Compound; Symmetry; System; experimental value; Method; Remark; Result
potassium sodium telluride KNaTe; Pnma; (001) facet, 18.5 Å thick layer; -; rev-vdW-DF2; -; conduction band minimum below the vacuum level 2.0 eV
wurtzite magnesium oxide (10-10) surface; -; 11.5 Å thick layer; MgO (Fm-3m): mean surface energy = 1 J/m² (298 K); TPSS; doubtful: it includes the strain energy of another functional's geometry; surface energy γ 1.3 J/m^2
Ni3Sn2Sb2; C2/m; (001) surface, 15.3 Å film; -; GGA-PBEsol; -; WF 4.5 eV
iridium silicide IrSi2; -; film, in (111) orientation,, thickness t ≈ 10 Å; -; BLYP; -; WF 4.6 eV